First-principles data

Q: What does hybrid DFT (HSE06) give for ZnZr4In5 (P4/mmm)?
A: The formation energy is -0.3 eV/atom.

Task: estimate the hybrid DFT (HSE06) result for tetragonal Y₂MnPt₃Si₄ (No. 115).
Answer: volume 17 Å³/atom

Task: estimate the DFT (r2SCAN) result for monoclinic SiSn (No. 8) (-1.5% equibiaxial strain in (001)).
Answer: volume 29 Å³/atom

Q: What does hybrid DFT (HSE06) give for trigonal Fe₂Al₃ (No. 164) (remark: not the ground state)?
A: The calculated band gap is 0.0 eV.

Task: estimate the hybrid DFT (HSE06) result for tetragonal CuInSiTe₄ (No. 82).
Answer: volume 32 Å³/atom

Task: estimate the rev-vdW-DF2 result for monoclinic ZrHfSe₂Te₂ (No. 10) (uniaxial [100] strain of +3%, laterally clamped).
Answer: energy relative to the unstrained cell 2.522 meV/atom and uniaxial stress, positive in tension 0.870 GPa

Task: estimate the rSCAN result for NbMo3 (P21/m) (remark: doubtful: it includes the strain energy of another functional's geometry).
Answer: formation energy 0.3 eV/atom

Q: What does rev-vdW-DF2 give for B2 LuZn (No. 221) (under biaxial strain of -2.4% in the (001) plane, other dimensions fixed)?
A: The density of states within about 0.2 eV of the Fermi level is 0.894 states/eV per atom, the mean Fermi velocity is 3.691 10⁵ m/s, the energy relative to the unstrained cell is 11.47 meV/atom and the mean in-plane stress, positive in tension is -4.055 GPa.

Task: estimate the DFT (LDA) result for monoclinic Ca₂V₃O₈ (No. 12) (+1.5% equibiaxial strain in (001)).
Answer: density of states within about 0.4 eV of the Fermi level 0.418 states/eV per atom, spin polarisation near the Fermi level 95.72 % and largest spin moment on one atom 1.091 μB

Task: estimate the BEEF-vdW result for tetragonal Co₄Si (No. 87) (spin-parallel state).
Answer: net magnetic moment 1.0 μB/atom

Q: What does DFT (r2SCAN) give for tetragonal Ni₃P₂ (No. 115) (+1% axial strain in the [100] direction)?
A: The lattice constant c is 5.770 Å, the density is 6.547 g/cm³, the mean distance to the nearest neighbour is 2.192 Å, the shortest distance from P to its first shell of neighbours is 2.186 Å, the longest distance from P to its first shell of neighbours is 2.371 Å and the mean transverse strain is -0.375 %.

Task: estimate the DFT (LDA) result for cubic Sn₃CdS₄ (No. 221).
Answer: formation energy -0.5 eV/atom

Task: estimate the MACE-MPA-0+D3(BJ) (machine-learned potential) result for orthorhombic CaSnCd₂O₄ (No. 39).
Answer: shear modulus (Hill average) 31.23 GPa, Young's modulus (Hill average) 84.43 GPa, highest zone-centre vibration of the computed cell 388.5 cm⁻¹, Poisson's ratio (Hill average) 0.352, longitudinal speed of sound in a polycrystal 4.585 km/s and transverse speed of sound in a polycrystal 2.193 km/s

Task: estimate the r²SCAN+D3(BJ) result for triclinic C₃₀H₃₆Br₂N₂O₄ (No. 2) (under 1 GPa pressure) (remark: doubtful).
Answer: hole mass (harmonic mean over directions) 2.110 m_e

Q: What does DFT (r2SCAN) give for tetragonal Cd₅SeTe₄ (No. 82) (under +6.75% shear between [110] and [001])?
A: The mean electron effective mass is 0.09 m_e.

Q: What does BEEF-vdW give for W2MoNi (Fm-3m) (on the lattice of Ti2MoNi)?
A: The largest spin moment on one atom is 0.000 μB.

Task: estimate the HSEsol+SOC result for Mg2InAl2 (P2/m).
Answer: volume 20 Å³/atom

Q: What does DFT (r2SCAN) give for tetragonal CuSnSb₂ (No. 122) (under 4.5 GPa pressure)?
A: The density of states within about 0.2 eV of the Fermi level is 0.468 states/eV per atom.

Q: What does DFT (r2SCAN) give for Na2CeN2 (P-3m1)?
A: The volume is 15 Å³/atom.

Q: What does WC give for rhombohedral MoPt₄ (No. 166)?
A: The calculated band gap is 0.0 eV.

Task: estimate the DFT (r2SCAN) result for monoclinic WMoRuCo₅ (No. 5) (-0.8% axial strain in the [010] direction).
Answer: longest distance from Ru to its first shell of neighbours 2.636 Å and mean transverse strain 0.209 %

Q: What does GW (G₀W₀@HSE06) give for orthorhombic YSc₃BN₅ (No. 44)?
A: The median energy of the optical transitions is 4.063 eV.

Q: What does DFT-PBEsol give for rhombohedral CaTcF₆ (No. 148) (-2% equibiaxial strain in (0001))?
A: The lattice constant a is 5.764 Å, the lattice constant c is 14.85 Å, the density is 2.937 g/cm³, the mean distance to the nearest neighbour is 1.961 Å, the shortest distance from Tc to its first shell of neighbours is 1.924 Å and the longest distance from Tc to its first shell of neighbours is 1.924 Å.

Task: estimate the hybrid DFT (HSE06) result for orthorhombic MgZrO₃ (No. 38).
Answer: onset of strong absorption (10 per μm) 5.932 eV, reflectance at 589 nm 8.813 %, refractive index at 589 nm 1.844, extinction coefficient at 589 nm 0.000, refractive index at 193 nm 2.284 and extinction coefficient at 193 nm 0.230

Task: estimate the SevenNet-0 (machine-learned potential) result for monoclinic Zr₂HfTaC₂N₂ (No. 12).
Answer: volume 12 Å³/atom

Task: estimate the PET-OMAD-S (machine-learned potential) result for Zr7Mo (P4/mmm).
Answer: elastic constant C44 20.57 GPa, Poisson's ratio (Hill average) 0.424, longitudinal speed of sound in a polycrystal 3.894 km/s, transverse speed of sound in a polycrystal 1.411 km/s and elastic Debye temperature 173.5 K

Task: estimate the hybrid DFT (HSE06) result for hexagonal Hf₃Zr₃RuBi₂ (No. 189).
Answer: density of states within about 0.2 eV of the Fermi level 0.552 states/eV per atom

Task: estimate the PBEsol+DMFT result for Co5In2Ni (R3m).
Answer: largest lasting moment of a d shell in the paramagnet 1.180 μB, largest instantaneous moment of a d shell 1.740 μB and mass enhancement of the quasiparticles 2.639

Task: estimate the DFT (r2SCAN) result for rhombohedral WCo₃ (No. 166).
Answer: net magnetic moment 0.4 μB/atom

Task: estimate the SCAN result for monoclinic NbTe₂ (No. 12) (uniaxial [010] strain of +2.25%, laterally clamped).
Answer: density of states within about 0.2 eV of the Fermi level 0.414 states/eV per atom

Task: estimate the DFT (r2SCAN) result for orthorhombic Ti₂In₃ (No. 43).
Answer: formation energy -0.1 eV/atom

Task: estimate the DFT (r2SCAN) result for tetragonal Nb₄CO₂N (No. 123).
Answer: density 7.704 g/cm³, mean distance to the nearest neighbour 2.118 Å, lattice constant a 3.057 Å, lattice constant c 19.81 Å and mean distance from the Nb site to its 6 nearest neighbours 2.300 Å